## Ba2Zn3In5 (321) [#72]
r²SCAN results
surface energy: 0.73 J/m²

## La2Pt4Al3 [#64]
r²SCAN results
density: 11.02 g/cm³
energy above competing phases: 56 meV/atom
cohesive energy: 5.76 eV/atom
states at Fermi level: 0.47 per eV per atom